1. Zn3TeS2 (space group No. 24), (001)-plane biaxial strain: +1%: Stillinger-Weber (force field) average volume per atom 21.6 Å³ per atom
2. KCaIrH6 (space group No. 216): DFT (PBEsol) electron effective mass 0.57 m_0
3. Ba2Pd3 (space group No. 71): r2SCAN meta-GGA B_0 58 GPa
4. AgInBr4 (space group No. 82), at p = 3 GPa: HISS+SOC (remark: without LO-TO splitting) highest phonon wavenumber at q = 0 (without LO–TO splitting) 242 cm^-1
5. Cd2Si2Bi3Sb (space group No. 5): TM (remark: doubtful: this method may have relaxed the cell to another structure than the given one) average volume per atom 30.9 Å³ per atom
6. PdNi2Ga (space group No. 123), +1.6% biaxial strain in (110), no Poisson relaxation: HSEsol magnetization M 0.32 μB/atom
7. MgLaAuZn (space group No. 44): DFT (PBEsol) D(E) averaged from about 0.4 eV below to about 0.4 eV above E_F 0.532 states/eV per atom, largest normal-mode wavenumber at the simulation cell's Brillouin-zone center 193.1 cm^-1
8. V2CSb (space group No. 194): mBEEF formation energy -0.34 eV/atom
9. LaScNi2Ga2 (space group No. 12): N12 average volume per atom 17.9 Å³ per atom
10. Cu3NiAl8 (space group Pm-3m): PET-OMat-S (machine-learned potential) isotropic shear modulus μ (Hill approximation) 39.49 GPa, E_Hill 103.8 GPa, C11 139.6 GPa, C12 69.70 GPa, C44 42.87 GPa, ν (Hill average) 0.314
11. InAlB2N4 (space group No. 6), -2.25% [001] uniaxial strain: r2SCAN meta-GGA distance from Al to its farthest first-shell neighbor 1.949 angstrom, average transverse strain 0.566 %
12. CoNiAgIr (space group No. 25): r2SCAN+rVV10 magnetization M 0.91 μB/atom